DFT results

According to r²SCAN, an unsupported (001) film with a thickness of 0.59 nm, made of TaAs (space group I41md, No. 109) (4 atomic layers thick, inequivalent surfaces, Ta-terminated top covered by an ordered nitrogen overlayer at 8.4 atoms nm⁻²) (remark: not checked against measurements; for the clean film: magnetic here, unlike the bulk, perhaps spuriously) has an adsorption energy per N atom relative to ½ N2 (negative = bound, no ZPE) of -1.44 eV.